* a single Nb adatom on Nb(100): r2SCAN+rVV10 (remark: this method missed its lab check on metal adatoms) adsorption energy from the free atom (negative if bound) -6.331 eV